First-principles data

| formula | symmetry | theory | remark | mixing energy relative to CaZn2GaAl and LiZn2GaAl in the I-4m2 structure [meV/atom] |
|---|---|---|---|---|
| orthorhombic Al2CaGa2LiZn4 | C222, No. 21 | DFT (LDA) | doubtful: the cell and its end members may not have kept one structure | 7.091 |